Simulation summary

- BN (F-43m), Mn_{B} defect, spin-5/2 center with charge -1 and near-T_d symmetry: HSE06 hybrid DFT integrated spin density summed over all B sites 0.25 electrons, integrated spin density summed over all Mn sites 4.21 electrons, integrated spin density summed over all N sites 0.54 electrons